Relaxed structures from a DFT study of OH adsorbed on bare Cu(110)

They can include metastable forms and reference structures, such as a clean host or a free molecule. Learned potentials proposed many of the starting structures, and made any amorphous part.

A slab (Cu72HO), relaxed in r2SCAN+rVV10 with the first 24 atoms held:
74
Lattice="10.07 0 0 0 10.6809 0 0 0 23" pbc="T T F"
Cu 1.259 1.78 5
Cu 3.776 1.78 5
Cu 6.294 1.78 5
Cu 8.811 1.78 5
Cu 1.259 5.34 5
Cu 3.776 5.34 5
Cu 6.294 5.34 5
Cu 8.811 5.34 5
Cu 1.259 8.901 5
Cu 3.776 8.901 5
Cu 6.294 8.901 5
Cu 8.811 8.901 5
Cu 0 0 6.259
Cu 2.518 0 6.259
Cu 5.035 0 6.259
Cu 7.553 0 6.259
Cu 0 3.56 6.259
Cu 2.518 3.56 6.259
Cu 5.035 3.56 6.259
Cu 7.553 3.56 6.259
Cu 0 7.121 6.259
Cu 2.518 7.121 6.259
Cu 5.035 7.121 6.259
Cu 7.553 7.121 6.259
Cu 1.259 1.778 7.507
Cu 3.776 1.776 7.503
Cu 6.294 1.772 7.5
Cu 8.812 1.776 7.503
Cu 1.259 5.34 7.509
Cu 3.778 5.341 7.508
Cu 6.294 5.341 7.505
Cu 8.81 5.341 7.508
Cu 1.259 8.899 7.508
Cu 3.777 8.903 7.505
Cu 6.294 8.909 7.508
Cu 8.811 8.903 7.505
Cu 5.029 -0.001 8.797
Cu 7.559 -0.001 8.797
Cu 0 3.559 8.754
Cu 2.518 3.559 8.754
Cu 5.032 3.56 8.753
Cu 7.556 3.56 8.753
Cu 2.519 7.12 8.756
Cu 5.034 7.122 8.756
Cu 7.554 7.122 8.756
Cu 10.069 7.12 8.756
Cu 0.001 10.679 8.756
Cu 2.517 10.679 8.756
Cu 1.259 1.785 10.05
Cu 6.294 1.786 10.018
Cu 6.294 8.899 10.036
Cu 3.78 1.767 10.056
Cu 8.808 1.767 10.055
Cu 1.259 5.339 10.065
Cu 3.772 5.337 10.058
Cu 6.294 5.336 10.057
Cu 8.816 5.337 10.058
Cu 1.259 8.894 10.054
Cu 3.78 8.91 10.062
Cu 8.808 8.91 10.062
Cu 0.01 0.001 11.184
Cu 2.508 0.001 11.184
Cu 2.519 3.553 11.191
Cu 5.034 3.557 11.185
Cu 7.554 3.557 11.185
Cu 10.069 3.553 11.191
Cu 2.521 7.122 11.193
Cu 5.035 7.112 11.185
Cu 7.553 7.112 11.185
Cu 10.067 7.122 11.193
Cu 5.007 0.008 11.306
Cu 7.581 0.008 11.306
O 6.294 10.65 12.74
H 6.294 9.811 13.214

A slab (Cu72HO), relaxed in r2SCAN+rVV10 with the first 24 atoms held:
74
Lattice="10.07 0 0 0 10.6809 0 0 0 23" pbc="T T F"
Cu 1.259 1.78 5
Cu 3.776 1.78 5
Cu 6.294 1.78 5
Cu 8.811 1.78 5
Cu 1.259 5.34 5
Cu 3.776 5.34 5
Cu 6.294 5.34 5
Cu 8.811 5.34 5
Cu 1.259 8.901 5
Cu 3.776 8.901 5
Cu 6.294 8.901 5
Cu 8.811 8.901 5
Cu 0 0 6.259
Cu 2.518 0 6.259
Cu 5.035 0 6.259
Cu 7.553 0 6.259
Cu 0 3.56 6.259
Cu 2.518 3.56 6.259
Cu 5.035 3.56 6.259
Cu 7.553 3.56 6.259
Cu 0 7.121 6.259
Cu 2.518 7.121 6.259
Cu 5.035 7.121 6.259
Cu 7.553 7.121 6.259
Cu 1.257 1.779 7.508
Cu 3.776 1.78 7.509
Cu 6.296 1.779 7.508
Cu 8.812 1.779 7.506
Cu 1.26 5.344 7.502
Cu 3.776 5.343 7.507
Cu 6.293 5.344 7.502
Cu 8.812 5.348 7.5
Cu 1.258 8.898 7.505
Cu 3.776 8.902 7.508
Cu 6.295 8.898 7.505
Cu 8.812 8.892 7.508
Cu 2.516 0 8.757
Cu 5.037 0 8.757
Cu 0.003 3.561 8.753
Cu 2.517 3.562 8.754
Cu 5.036 3.562 8.754
Cu 7.55 3.561 8.753
Cu 0.006 7.121 8.796
Cu 2.518 7.123 8.755
Cu 5.035 7.123 8.755
Cu 7.547 7.121 8.796
Cu 0.001 10.679 8.756
Cu 7.552 10.679 8.756
Cu 3.776 5.336 10.049
Cu 8.812 5.335 10.017
Cu 8.812 8.902 10.036
Cu 1.264 1.784 10.059
Cu 3.776 1.781 10.065
Cu 6.289 1.784 10.059
Cu 8.812 1.785 10.057
Cu 1.255 5.354 10.055
Cu 6.298 5.354 10.055
Cu 1.255 8.892 10.062
Cu 3.776 8.908 10.054
Cu 6.298 8.892 10.062
Cu 0 0.008 11.185
Cu 7.553 0.008 11.185
Cu 0.001 3.564 11.185
Cu 2.516 3.567 11.191
Cu 5.037 3.567 11.191
Cu 7.552 3.564 11.185
Cu 2.528 7.119 11.184
Cu 5.025 7.119 11.184
Cu 2.514 10.679 11.194
Cu 5.039 10.679 11.194
Cu 0.03 7.111 11.306
Cu 7.524 7.111 11.306
O 8.812 7.149 12.738
H 8.812 7.986 13.215

A slab (Cu72HO), relaxed in r2SCAN+rVV10 with the first 24 atoms held:
74
Lattice="10.07 0 0 0 10.6809 0 0 0 23" pbc="T T F"
Cu 1.259 1.78 5
Cu 3.776 1.78 5
Cu 6.294 1.78 5
Cu 8.811 1.78 5
Cu 1.259 5.34 5
Cu 3.776 5.34 5
Cu 6.294 5.34 5
Cu 8.811 5.34 5
Cu 1.259 8.901 5
Cu 3.776 8.901 5
Cu 6.294 8.901 5
Cu 8.811 8.901 5
Cu 0 0 6.259
Cu 2.518 0 6.259
Cu 5.035 0 6.259
Cu 7.553 0 6.259
Cu 0 3.56 6.259
Cu 2.518 3.56 6.259
Cu 5.035 3.56 6.259
Cu 7.553 3.56 6.259
Cu 0 7.121 6.259
Cu 2.518 7.121 6.259
Cu 5.035 7.121 6.259
Cu 7.553 7.121 6.259
Cu 1.259 1.784 7.503
Cu 3.776 1.782 7.508
Cu 6.294 1.784 7.503
Cu 8.812 1.788 7.501
Cu 1.258 5.338 7.505
Cu 3.776 5.342 7.508
Cu 6.295 5.338 7.505
Cu 8.812 5.332 7.508
Cu 1.257 8.9 7.508
Cu 3.776 8.901 7.509
Cu 6.296 8.9 7.508
Cu 8.812 8.9 7.506
Cu 0.003 0.001 8.754
Cu 2.517 0.002 8.754
Cu 5.036 0.002 8.754
Cu 7.55 0.001 8.754
Cu 0.006 3.561 8.797
Cu 2.518 3.562 8.755
Cu 5.035 3.562 8.755
Cu 7.547 3.561 8.797
Cu 0.001 7.118 8.756
Cu 2.516 7.121 8.756
Cu 5.037 7.121 8.756
Cu 7.552 7.118 8.756
Cu 3.776 1.775 10.05
Cu 8.812 1.774 10.018
Cu 8.812 5.342 10.036
Cu 1.255 1.793 10.056
Cu 6.298 1.793 10.056
Cu 1.255 5.331 10.062
Cu 3.776 5.347 10.054
Cu 6.298 5.331 10.062
Cu 1.264 8.904 10.059
Cu 3.776 8.901 10.065
Cu 6.289 8.904 10.059
Cu 8.812 8.905 10.057
Cu 0.001 0.004 11.185
Cu 2.516 0.007 11.191
Cu 5.037 0.007 11.191
Cu 7.552 0.004 11.185
Cu 2.527 3.559 11.184
Cu 5.025 3.559 11.184
Cu 0 7.128 11.185
Cu 2.514 7.119 11.193
Cu 5.038 7.119 11.193
Cu 7.553 7.128 11.185
Cu 0.029 3.552 11.306
Cu 7.524 3.552 11.306
O 8.812 3.591 12.74
H 8.812 4.43 13.215

A slab (Cu72HO), relaxed in rev-vdW-DF2 with the first 24 atoms held:
74
Lattice="10.204 0 0 0 10.8229 0 0 0 23.3059" pbc="T T F"
Cu 1.276 1.804 5.066
Cu 3.826 1.804 5.066
Cu 6.378 1.804 5.066
Cu 8.928 1.804 5.066
Cu 1.276 5.411 5.066
Cu 3.826 5.411 5.066
Cu 6.378 5.411 5.066
Cu 8.928 5.411 5.066
Cu 1.276 9.019 5.066
Cu 3.826 9.019 5.066
Cu 6.378 9.019 5.066
Cu 8.928 9.019 5.066
Cu 0 0 6.342
Cu 2.551 0 6.342
Cu 5.102 0 6.342
Cu 7.653 0 6.342
Cu 0 3.607 6.342
Cu 2.551 3.607 6.342
Cu 5.102 3.607 6.342
Cu 7.653 3.607 6.342
Cu 0 7.216 6.342
Cu 2.551 7.216 6.342
Cu 5.102 7.216 6.342
Cu 7.653 7.216 6.342
Cu 1.274 1.803 7.609
Cu 3.827 1.804 7.61
Cu 6.379 1.803 7.609
Cu 8.929 1.803 7.607
Cu 1.276 5.416 7.604
Cu 3.827 5.414 7.609
Cu 6.378 5.416 7.604
Cu 8.929 5.42 7.601
Cu 1.275 9.016 7.607
Cu 3.827 9.02 7.61
Cu 6.378 9.016 7.607
Cu 8.929 9.01 7.609
Cu 2.55 0.001 8.87
Cu 5.104 0.001 8.87
Cu 0.004 3.608 8.866
Cu 2.55 3.609 8.868
Cu 5.103 3.609 8.868
Cu 7.65 3.608 8.866
Cu 0.006 7.216 8.913
Cu 2.552 7.218 8.868
Cu 5.102 7.218 8.868
Cu 7.648 7.216 8.913
Cu 0.002 10.822 8.868
Cu 7.652 10.822 8.868
Cu 8.929 5.406 10.148
Cu 1.28 1.807 10.19
Cu 3.827 1.805 10.197
Cu 6.373 1.807 10.19
Cu 8.929 1.808 10.188
Cu 1.271 5.426 10.188
Cu 3.827 5.406 10.181
Cu 6.382 5.426 10.188
Cu 1.272 9.009 10.193
Cu 3.827 9.027 10.185
Cu 6.381 9.009 10.193
Cu 8.929 9.021 10.165
Cu 0 0.006 11.334
Cu 7.653 0.006 11.334
Cu 0.001 3.613 11.334
Cu 2.549 3.615 11.341
Cu 5.104 3.615 11.341
Cu 7.652 3.613 11.334
Cu 2.562 7.215 11.332
Cu 5.091 7.215 11.332
Cu 2.548 10.821 11.343
Cu 5.106 10.821 11.343
Cu 0.033 7.208 11.457
Cu 7.621 7.208 11.457
O 8.929 7.24 12.896
H 8.929 8.089 13.374

A slab (Cu72HO), relaxed in vdW-DF2 with the first 24 atoms held:
74
Lattice="10.6168 0 0 0 11.2608 0 0 0 24.2489" pbc="T T F"
Cu 1.327 1.877 5.271
Cu 3.981 1.877 5.271
Cu 6.636 1.877 5.271
Cu 9.289 1.877 5.271
Cu 1.327 5.63 5.271
Cu 3.981 5.63 5.271
Cu 6.636 5.63 5.271
Cu 9.289 5.63 5.271
Cu 1.327 9.384 5.271
Cu 3.981 9.384 5.271
Cu 6.636 9.384 5.271
Cu 9.289 9.384 5.271
Cu 0 0 6.599
Cu 2.655 0 6.599
Cu 5.308 0 6.599
Cu 7.963 0 6.599
Cu 0 3.753 6.599
Cu 2.655 3.753 6.599
Cu 5.308 3.753 6.599
Cu 7.963 3.753 6.599
Cu 0 7.508 6.599
Cu 2.655 7.508 6.599
Cu 5.308 7.508 6.599
Cu 7.963 7.508 6.599
Cu 1.327 1.876 7.921
Cu 3.982 1.877 7.925
Cu 6.636 1.876 7.921
Cu 9.29 1.875 7.92
Cu 1.327 5.637 7.92
Cu 3.982 5.632 7.923
Cu 6.636 5.637 7.92
Cu 9.29 5.644 7.913
Cu 1.326 9.378 7.921
Cu 3.982 9.385 7.924
Cu 6.637 9.378 7.921
Cu 9.29 9.37 7.921
Cu 0.003 -0.001 9.215
Cu 2.652 0.001 9.219
Cu 5.311 0.001 9.219
Cu 7.96 -0.001 9.215
Cu 0.006 3.752 9.213
Cu 2.653 3.754 9.218
Cu 5.31 3.754 9.218
Cu 7.957 3.752 9.213
Cu 2.655 7.509 9.215
Cu 5.308 7.509 9.215
Cu 0.005 7.508 9.285
Cu 7.958 7.508 9.285
Cu 1.33 1.88 10.622
Cu 3.982 1.878 10.632
Cu 6.633 1.88 10.622
Cu 9.29 1.881 10.621
Cu 3.982 5.621 10.608
Cu 9.29 5.626 10.557
Cu 1.321 5.651 10.622
Cu 6.642 5.651 10.622
Cu 1.322 9.368 10.626
Cu 3.982 9.397 10.612
Cu 6.641 9.368 10.626
Cu 9.29 9.384 10.579
Cu 2.65 3.762 11.779
Cu 5.313 3.762 11.779
Cu 7.965 3.765 11.769
Cu 10.616 3.765 11.77
Cu 2.677 7.508 11.77
Cu 5.286 7.508 11.77
Cu 2.649 11.257 11.781
Cu 5.314 11.257 11.781
Cu 7.965 11.259 11.77
Cu 10.615 11.259 11.77
Cu 0.082 7.507 11.938
Cu 7.881 7.507 11.938
O 9.29 7.441 13.347
H 9.29 8.21 13.94

A slab (Cu72HO), relaxed in RPBE with the first 24 atoms held:
74
Lattice="10.3882 0 0 0 11.0184 0 0 0 23.7268" pbc="T T F"
Cu 1.299 1.836 5.158
Cu 3.895 1.836 5.158
Cu 6.493 1.836 5.158
Cu 9.089 1.836 5.158
Cu 1.299 5.509 5.158
Cu 3.895 5.509 5.158
Cu 6.493 5.509 5.158
Cu 9.089 5.509 5.158
Cu 1.299 9.182 5.158
Cu 3.895 9.182 5.158
Cu 6.493 9.182 5.158
Cu 9.089 9.182 5.158
Cu 0 0 6.457
Cu 2.598 0 6.457
Cu 5.194 0 6.457
Cu 7.792 0 6.457
Cu 0 3.672 6.457
Cu 2.598 3.672 6.457
Cu 5.194 3.672 6.457
Cu 7.792 3.672 6.457
Cu 0 7.346 6.457
Cu 2.598 7.346 6.457
Cu 5.194 7.346 6.457
Cu 7.792 7.346 6.457
Cu 1.298 1.836 7.74
Cu 3.896 1.837 7.742
Cu 6.494 1.836 7.74
Cu 9.09 1.836 7.737
Cu 1.299 5.514 7.736
Cu 3.896 5.512 7.74
Cu 6.493 5.514 7.736
Cu 9.09 5.519 7.733
Cu 1.298 9.178 7.739
Cu 3.896 9.183 7.741
Cu 6.494 9.178 7.739
Cu 9.09 9.172 7.74
Cu 0.003 -0.001 9.024
Cu 2.596 0 9.026
Cu 5.196 0 9.026
Cu 7.789 -0.001 9.024
Cu 0.005 3.674 9.022
Cu 2.596 3.676 9.025
Cu 5.195 3.676 9.025
Cu 7.787 3.673 9.022
Cu 2.598 7.348 9.025
Cu 5.194 7.348 9.025
Cu 0.005 7.347 9.077
Cu 7.787 7.347 9.077
Cu 9.09 5.5 10.322
Cu 9.09 9.189 10.341
Cu 1.304 1.84 10.367
Cu 3.896 1.838 10.375
Cu 6.487 1.84 10.367
Cu 9.09 1.841 10.364
Cu 1.292 5.527 10.37
Cu 3.896 5.506 10.36
Cu 6.5 5.527 10.37
Cu 1.293 9.171 10.374
Cu 3.896 9.189 10.364
Cu 6.499 9.171 10.374
Cu 0.001 0.011 11.524
Cu 7.791 0.011 11.524
Cu 0.001 3.674 11.524
Cu 2.595 3.681 11.531
Cu 5.197 3.681 11.531
Cu 7.79 3.674 11.524
Cu 2.606 7.346 11.524
Cu 5.186 7.346 11.524
Cu 2.594 11.017 11.533
Cu 5.198 11.017 11.533
Cu 0.023 7.341 11.666
Cu 7.769 7.341 11.666
O 9.09 7.35 13.142
H 9.09 8.207 13.601
